DFT results

With rev-vdW-DF2, we obtain for a 2-atom Ta cluster on bare GaN(10-10) (lowest form found, unreacted with the surface) (remark: the same calculation in r2SCAN+rVV10 missed its lab check; the intact adatom is only metastable; rests on an intact structure that is metastable against reacting with the surface; a cluster reacted with the surface in this method) a binding energy per atom against isolated adatoms (positive if bound) of -0.38 eV and an energy to detach one atom as an isolated adatom of -0.75 eV. Calculations on a 6-atom Sb cluster on β-Si3N4(10-10) with 4.5 NH2 and 4.5 NH per nm² (lowest form found, unreacted with the surface) with GGA-PBEsol (remark: the same calculation in r2SCAN+rVV10 missed its lab check) yield a binding energy per atom against isolated adatoms (positive if bound) of 2.08 eV, an energy to detach one atom as an isolated adatom of 2.68 eV, a binding energy per atom against free atoms (positive if bound) of 2.64 eV, an energy to split into adsorbed clusters of 4 and 2 atoms of 0.99 eV and an energy to split into adsorbed clusters of 3 and 3 atoms of 1.63 eV. With r²SCAN+rVV10, we obtain for an adsorbed zinc cluster of 4 atoms on clean RuAl(110) (minimum-energy configuration found, non-reacted with the surface) (remark: this method missed its lab check; a larger cell may hold a lower, longer shape; the program warned about an electronic state; the slab's magnetism may be an artefact) a binding energy per atom against isolated adatoms (positive if bound) of 0.12 eV, an energy to detach one atom as an isolated adatom of -0.11 eV, an energy per atom relative to the bulk metal of -0.42 eV, a binding energy per atom against free atoms (positive if bound) of 2.11 eV and an energy to split into adsorbed clusters of 2 and 2 atoms of -0.05 eV. With GGA-PBEsol, we obtain for a 4-atom Ag cluster on W(110), with half a layer of O in threefold hollows (2×1) (lowest form found, unreacted with the surface) (remark: the same calculation in r2SCAN+rVV10 missed its lab check; a larger cell may hold a lower, longer shape) a binding energy per atom against isolated adatoms (positive if bound) of 0.03 eV, an energy to detach one atom as an isolated adatom of -0.39 eV, an energy per atom relative to the bulk metal of 0.60 eV, a binding energy per atom against free atoms (positive if bound) of 2.49 eV and an energy to split into adsorbed clusters of 2 and 2 atoms of -0.35 eV. Calculations on 2-atom niobium cluster on the (0001) surface of cobalt (minimum-energy configuration found, non-reacted with the surface) with RPBE (remark: the same calculation in r2SCAN+rVV10 missed its lab check) yield a binding energy per atom against isolated adatoms (positive if bound) of -0.02 eV, an energy to detach one atom as an isolated adatom of -0.05 eV, an energy per atom relative to the bulk metal of 1.17 eV and a binding energy per atom against free atoms (positive if bound) of 5.22 eV. With HSE06+D3(BJ)//r²SCAN+rVV10, we obtain for an adsorbed Sb 4-mer on clean rutile-type TiO₂(110) (minimum-energy configuration found, non-reacted with the surface) (remark: the same calculation in r2SCAN+rVV10 missed its lab check; the program warned about an electronic state; depends on the slab's thickness) a binding energy per atom against isolated adatoms (positive if bound) of 1.82 eV. With r²SCAN+rVV10, we obtain for Ni_6 on ML 1T-PtSe₂ (minimum-energy configuration found, non-reacted with the surface) (remark: this method missed its lab check; a larger cell may hold a lower, longer shape; rests on an intact structure that is metastable against reacting with the surface) a binding energy per atom against isolated adatoms (positive if bound) of 0.46 eV, an energy to detach one atom as an isolated adatom of 1.01 eV, an energy per atom relative to the bulk metal of 1.68 eV, a binding energy per atom against free atoms (positive if bound) of 3.17 eV, an energy to split into adsorbed clusters of 4 and 2 atoms of 1.42 eV and an energy to split into adsorbed clusters of 3 and 3 atoms of 1.56 eV. Calculations on Ta_2 on ML 1T-SnS₂ (best structure found, including reacted configurations) with rev-vdW-DF2 (remark: the same calculation in r2SCAN+rVV10 missed its lab check; it reacts with the surface, and a lower structure may well be missing) yield a binding energy per atom against isolated adatoms (positive if bound) of 0.72 eV, an energy per atom relative to the bulk metal of 0.01 eV and a binding energy per atom against free atoms (positive if bound) of 8.24 eV. With GGA-PBEsol, we obtain for a cluster of 2 zinc atoms on hydroxylated monoclinic HfO₂(1̄11) with terminal and bridging OH densities of 2.3 and 2.3 per nm² (minimum-energy configuration found, non-reacted with the surface) (remark: the same calculation in r2SCAN+rVV10 missed its lab check) a binding energy per atom against isolated adatoms (positive if bound) of 0.06 eV, an energy to detach one atom as an isolated adatom of 0.13 eV, an energy per atom relative to the bulk metal of 1.20 eV and a binding energy per atom against free atoms (positive if bound) of 0.38 eV. Calculations on a 6-atom In cluster on bare C54 TiSi₂, (001) face (minimum-energy configuration found, non-reacted with the surface) with GGA-PBEsol (remark: the same calculation in r2SCAN+rVV10 missed its lab check; rests on an intact structure that is metastable against reacting with the surface; the thin slab distorts; the surface is metastable, as it has a lower form) yield a binding energy per atom against isolated adatoms (positive if bound) of 0.31 eV, an energy to detach one atom as an isolated adatom of 0.53 eV, an energy to split into adsorbed clusters of 4 and 2 atoms of 0.34 eV and an energy to split into adsorbed clusters of 3 and 3 atoms of 0.60 eV. Calculations on W_2 supported on hydroxylated α-Al₂O₃ (0001) with 15.3 bridging OH/nm² (minimum-energy configuration found, non-reacted with the surface) with GGA-PBEsol (remark: the same calculation in r2SCAN+rVV10 missed its lab check; may include a change of the surface itself; the intact adatom is only metastable; rests on an intact structure that is metastable against reacting with the surface) yield a binding energy per atom against isolated adatoms (positive if bound) of 2.36 eV and an energy to detach one atom as an isolated adatom of 4.71 eV. With RPBE, we obtain for a 3-atom Zn cluster on bare TiC(100) (lowest form found, unreacted with the surface) (remark: the same calculation in r2SCAN+rVV10 missed its lab check) a binding energy per atom against isolated adatoms (positive if bound) of 0.28 eV, an energy to detach one atom as an isolated adatom of 0.69 eV, an energy per atom relative to the bulk metal of 0.42 eV and a binding energy per atom against free atoms (positive if bound) of 0.32 eV. With GGA-PBEsol, we obtain for a 6-atom Nb cluster on monolayer WSe2 (lowest form found, unreacted with the surface) (remark: the same calculation in r2SCAN+rVV10 missed its lab check; the intact adatom is only metastable) a binding energy per atom against isolated adatoms (positive if bound) of 3.00 eV. Calculations on a 4-atom Mn cluster on TiN(111) terminated by a complete O layer at the positions of the next N layer (minimum-energy configuration found, non-reacted with the surface) with GGA-PBEsol (remark: the same calculation in r2SCAN+rVV10 missed its lab check; an idealized termination) yield a binding energy per atom against isolated adatoms (positive if bound) of -0.19 eV, an energy to detach one atom as an isolated adatom of -0.22 eV, a binding energy per atom against free atoms (positive if bound) of 2.83 eV and an energy to split into adsorbed clusters of 2 and 2 atoms of 0.29 eV. With GGA-PBEsol, we obtain for a supported Sn_4 cluster on bare WC(0001), W-terminated (minimum-energy configuration found, non-reacted with the surface) (remark: the same calculation in r2SCAN+rVV10 missed its lab check; a larger cell may hold a lower, longer shape) a binding energy per atom against isolated adatoms (positive if bound) of 0.47 eV, an energy to detach one atom as an isolated adatom of 0.44 eV and an energy to split into adsorbed clusters of 2 and 2 atoms of 0.69 eV. Calculations on a 6-atom In cluster on Mo(110), with half a layer of O in threefold hollows (2×1) (lowest form found, unreacted with the surface) with GGA-PBEsol (remark: the same calculation in r2SCAN+rVV10 missed its lab check; a larger cell may hold a lower, longer shape) yield a binding energy per atom against isolated adatoms (positive if bound) of 0.08 eV, an energy to detach one atom as an isolated adatom of 0.17 eV, a binding energy per atom against free atoms (positive if bound) of 2.80 eV, an energy to split into adsorbed clusters of 4 and 2 atoms of 0.10 eV and an energy to split into adsorbed clusters of 3 and 3 atoms of -0.13 eV. With RPBE, we obtain for 6-atom zinc cluster on the (111) surface of aluminum (minimum-energy configuration found, non-reacted with the surface) (remark: the same calculation in r2SCAN+rVV10 missed its lab check; a larger cell may hold a lower, longer shape) a binding energy per atom against isolated adatoms (positive if bound) of 0.22 eV, an energy to detach one atom as an isolated adatom of 0.29 eV, an energy per atom relative to the bulk metal of 0.10 eV, a binding energy per atom against free atoms (positive if bound) of 0.64 eV, an energy to split into adsorbed clusters of 4 and 2 atoms of 0.40 eV and an energy to split into adsorbed clusters of 3 and 3 atoms of 0.39 eV. With RPBE, we obtain for 2-atom rhenium cluster on the (111) surface of platinum (minimum-energy configuration found, non-reacted with the surface) (remark: the same calculation in r2SCAN+rVV10 missed its lab check) a binding energy per atom against isolated adatoms (positive if bound) of 0.42 eV, an energy to detach one atom as an isolated adatom of 0.84 eV, an energy per atom relative to the bulk metal of 2.10 eV and a binding energy per atom against free atoms (positive if bound) of 4.94 eV. Calculations on In_4 on ML 1T-HfS₂ (minimum-energy configuration found, non-reacted with the surface) with GGA-PBEsol (remark: the same calculation in r2SCAN+rVV10 missed its lab check; a larger cell may hold a lower, longer shape) yield a binding energy per atom against isolated adatoms (positive if bound) of -0.16 eV, an energy to detach one atom as an isolated adatom of -0.26 eV, a binding energy per atom against free atoms (positive if bound) of 2.35 eV and an energy to split into adsorbed clusters of 2 and 2 atoms of -0.28 eV. With r²SCAN+rVV10, we obtain for Cu_4 on Cl-terminated Si(100)-(2×1), one Cl per dimer atom (minimum-energy configuration found, non-reacted with the surface) (remark: this method missed its lab check; an atom lies within the surface; includes the cost of raising sunken adatoms to the surface; rests on an intact structure that is metastable against reacting with the surface) a binding energy per atom against isolated adatoms (positive if bound) of 0.48 eV and an energy to detach one atom as an isolated adatom of 0.68 eV. Calculations on an adsorbed iron cluster of 4 atoms on clean TaC(100) (minimum-energy configuration found, non-reacted with the surface) with RPBE (remark: the same calculation in r2SCAN+rVV10 missed its lab check) yield a binding energy per atom against isolated adatoms (positive if bound) of 0.78 eV, an energy to detach one atom as an isolated adatom of 1.36 eV, an energy per atom relative to the bulk metal of 0.88 eV, a binding energy per atom against free atoms (positive if bound) of 3.39 eV and an energy to split into adsorbed clusters of 2 and 2 atoms of 1.28 eV. With r²SCAN+rVV10, we obtain for a niobium cluster of 3 atoms on Ru(0001) precovered with a complete H layer in fcc threefold hollows (minimum-energy configuration found, non-reacted with the surface) (remark: this method missed its lab check; rests on an intact structure that is metastable against reacting with the surface) a binding energy per atom against isolated adatoms (positive if bound) of -0.04 eV, an energy to detach one atom as an isolated adatom of 0.34 eV, an energy per atom relative to the bulk metal of 1.58 eV and a binding energy per atom against free atoms (positive if bound) of 5.18 eV. With GGA-PBEsol, we obtain for a cluster of 6 Al atoms on a MoSe₂ monolayer (minimum-energy configuration found, non-reacted with the surface) (remark: the same calculation in r2SCAN+rVV10 missed its lab check) a binding energy per atom against isolated adatoms (positive if bound) of 0.98 eV, an energy to detach one atom as an isolated adatom of 1.96 eV, an energy per atom relative to the bulk metal of 1.28 eV, a binding energy per atom against free atoms (positive if bound) of 2.52 eV, an energy to split into adsorbed clusters of 4 and 2 atoms of 2.54 eV and an energy to split into adsorbed clusters of 3 and 3 atoms of 3.44 eV. With RPBE, we obtain for 5-atom bismuth cluster on the (111) surface of rhodium (minimum-energy configuration found, non-reacted with the surface) (remark: the same calculation in r2SCAN+rVV10 missed its lab check; a larger cell may hold a lower, longer shape) a binding energy per atom against isolated adatoms (positive if bound) of -0.09 eV, an energy to detach one atom as an isolated adatom of -0.25 eV and a binding energy per atom against free atoms (positive if bound) of 3.55 eV.